DFT results

Q: What does r2SCAN with HSE06 band edges give for Va$_{\mathrm{Si}}$ in tetragonal MgAl$_{2}$SiN$_{4}$ (I$\bar{4}$2m, No. 121) (under the most favorable growth conditions for the defect) (remark: further charges may be stable)?
A: The formation energy in the +4 charge state with the Fermi level at the valence band maximum is 3.27 eV, the formation energy in the +3 charge state with the Fermi level at the valence band maximum is 3.74 eV, the formation energy in the +2 charge state with the Fermi level at the valence band maximum is 4.81 eV, the formation energy in the +1 charge state with the Fermi level at the valence band maximum is 6.78 eV, the formation energy in the 0 charge state with the Fermi level at the valence band maximum is 9.13 eV and the formation energy in the -1 charge state with the Fermi level at the valence band maximum is 10.62 eV.

Task: estimate the DFT-r2SCAN result for a (111) slab of delta-Cr (3 Cr termination above Cr and, on the other side, Cr termination above 3 Cr).
Answer: surface energy γ̄ (mean of top and bottom surfaces) 3.93 J m-2 and average of the principal surface stresses (mean of both faces, tension positive) 3.3 N/m
Experimentally, Cr (phase not stated) has a mean surface energy of 2.3 J/m² (at melting point).

Task: estimate the DFT-HSE06 result for Mg$_{\mathrm{Li}}$ in beta-Li$_{3}$TaO$_{4}$ (C2/c, No. 15) (Wyckoff site 8f, x = 0.04, y = 0.1, z = 0.13) (remark: further charges may be stable).
Answer: (+/-) transition level above the valence band 5.24 eV, (+/-) transition level below the conduction band 0.97 eV, (-/3-) transition level above the valence band 5.57 eV and (-/3-) transition level below the conduction band 0.64 eV

Q: What does r2SCAN with HSE06 band edges give for a vanadium-on-Sc antisite defect in zircon ScVO$_{4}$ (remark: further charges may be stable)?
A: The number of unpaired electrons in the +2 charge state is 0.00, the number of unpaired electrons in the +1 charge state is 1 and the number of unpaired electrons in the 0 charge state is 2.

Q: What does DFT-r2SCAN give for the (001) surface of Hf4ZrC4 (I4/m) (ending in Hf4ZrC4 over Hf4ZrC4)?
A: The electron work function is 3.52 eV.

Q: What does r2SCAN+rVV10 give for a random alloy of V1.5Ru0.5O5 (Pmmn)?
A: The mean magnitude of m$_{s}$(Ru) inside atomic spheres is 0.36 μB.

Task: estimate the DFT-HSE06 result for the Va$_{\mathrm{Hf}}$–F$_{\mathrm{O}}$ complex in o-HfO$_{2}$ (Pca2$_{1}$, No. 29) (remark: F_O–v_Hf can rearrange into a lower defect; v_Hf(-4) may not be converged; v_Hf can rearrange into a lower defect).
Answer: complex binding energy (positive = bound) for Fermi level in the middle of the gap 1.72 eV

Q: What does r2SCAN+rVV10 give for the (20-1) surface of C16H36Ag2N4O5 (C2) (ending in H over H and CH5N)?
A: The surface relaxation Δz of the outer H atoms (relative to the slab center, outward positive) is 0.14 Å.

Q: What does r2SCAN with HSE06 band edges give for Al$_{\mathrm{Zr}}$ in tetragonal Pb$_{2}$ZrTiO$_{6}$ (P4mm, No. 99) (under the most favorable growth conditions for the defect)?
A: The formation energy in the +1 charge state with the Fermi level at the valence band maximum is 1.60 eV, the formation energy in the 0 charge state with the Fermi level at the valence band maximum is 1.71 eV and the formation energy in the -1 charge state with the Fermi level at the valence band maximum is 2.02 eV.

Q: What does r2SCAN+rVV10 give for a (110) slab of monoclinic K$_{3}$GdAs$_{2}$S$_{8}$ (C2/c, No. 15) (K termination above As, from the bulk band edges)?
A: The ionization potential (IP) is 5.76 eV.

Task: estimate the DFT-r2SCAN result for a (100) slab of orthorhombic TbWC$_{2}$ (Pnma, No. 62) (C termination above C and TbW).
Answer: surface relaxation Δz of the outer C atoms (relative to the slab center, outward positive) -1.74 Å

Q: What does r2SCAN with HSE06 band edges give for F$_{\mathrm{S}}$ in orthorhombic Th$_{2}$S$_{5}$ (Pbcn, No. 60) (4c site (0, 0.75, 0.25), most favorable growth conditions for this defect) (remark: further charges may be stable)?
A: The formation energy in the +1 charge state with the Fermi level at the valence band maximum is 0.19 eV and the formation energy in the -1 charge state with the Fermi level at the valence band maximum is 4.40 eV.

Q: What does r2SCAN+rVV10 give for the (110) surface of La2Pd2Bi (P4/mbm) (ending in half a plane of Bi over La)?
A: The surface relaxation Δz of the outer Bi atoms (relative to the slab center, outward positive) is -0.25 Å.

Q: What does DFT-r2SCAN give for a dilute Al solute in D019 Mn$_{3}$Ga (remark: it replaces Ga)?
A: The solution energy referenced to the solute chemical potential at saturation is 0.09 eV and the change in volume on solute incorporation is -0.1 Å³ per solute atom.

Q: What does r2SCAN with HSE06 band edges give for Pm$_{\mathrm{Sr}}$ in beta-SrAl$_{2}$O$_{4}$ (P6$_{3}$, No. 173) (Wyckoff site 2b, x = 1/3, y = 2/3, z = 0.48) (remark: further charges may be stable)?
A: The luminescence band width at 300 K for capture of a hole by the defect with charge 0 is 0.69 eV.

Q: What does DFT-HSE06 give for W on Nb's site in Li3NbO4 (I-43m)?
A: The luminescence band width at 300 K for capture of a hole by the defect with charge 0 is 0.78 eV.